Calculated properties

1. Y2Ni3PtP4 (P-4m2, #115): r2SCAN meta-GGA principal EFG component Vzz at the Y site -1.39 ×10²¹ V/m², asymmetry parameter of the electric field gradient at Y 0.32
2. YCo4P2 (P42/mnm, #136): r2SCAN meta-GGA nearest-neighbour bond length d(Co–P) 2.30 Å, nearest-neighbour bond length d(Y–P) 2.80 Å
3. VNi4Pt4 (P1, #1): r2SCAN meta-GGA electronic DOS at the Fermi energy 0.98 per eV per atom
4. Bi4MnSe7 (Cm): r2SCAN+rVV10 shifted to the HSE06 gap calculated absorption edge offset above Eg 0.19 eV, energy at which direct absorption first reaches 10 per micrometre 1.84 eV, direct absorption coefficient at 589 nm 27 per μm, maximum theoretical PV efficiency for a 0.5-micrometer-thick absorber (direct absorption only) 28.5 %
5. Sc7Zr5 (Cm, #8): r2SCAN meta-GGA Fermi-level DOS projected onto Sc 3d orbitals (per eV per Sc atom) 0.95, Fermi-level DOS projected onto Zr 4d orbitals (per eV per Zr atom) 0.97
6. Gd2TeS2 (P-3m1): r2SCAN+rVV10 magnitude of the Gd spin magnetic moment with spin-orbit coupling 6.94 μB
7. C16H13Br2NO (P21/m): r2SCAN+rVV10 per-atom electron population of the occupied N(2p) states 3.5, occupied N 2p band centre relative to the VBM -4.36 eV, per-atom electron population of the occupied Br(4p) states 5.0, occupied Br 4p band centre relative to the VBM -2.84 eV
8. Cs3Sc3ZrS8 (R-3m, #166): r2SCAN with spin–orbit coupling spin splitting ΔEVB 0.00 meV, valence-band spin-splitting coefficient α 0.00 eV Å, spin-orbit-induced spin splitting in the conduction band 0.00 meV, spin-splitting parameter α of the conduction band 0.00 eV Å
9. LaAgOS (Pcca): r2SCAN meta-GGA Eg (r2SCAN, no SOC) 2.74 eV
10. PbZrO3 (Pnma, #62): r2SCAN meta-GGA Eg (r2SCAN, no SOC) 3.11 eV
11. C16H16BrNO (P21, #4): r2SCAN+rVV10 VB1–VB2 splitting 0.00 eV
12. MgCuAl (Imma): r2SCAN meta-GGA enthalpy of formation -0.20 eV/atom
13. Ir3Zn2 (R-3m): r2SCAN meta-GGA enthalpy of formation -0.14 eV/atom
14. Y2AlGe3 (Pnma, #62): r2SCAN meta-GGA G 44.8 GPa, Young's modulus 113 GPa, Poisson ratio 0.26, crystallographic density Dx 5.54 g/cm^3, bulk modulus of elasticity 77.9 GPa, A^U 0.46
15. NbPd4Au3 (I4/mmm, #139): r2SCAN meta-GGA ε′(633 nm) -2.9, absorptive part ε2 of the complex permittivity for 633 nm light 46
16. Zr5NiSn3 (P63/mcm, #193): r2SCAN meta-GGA perceptual lightness L* 75, a* -3, CIELAB b* 2, C* 3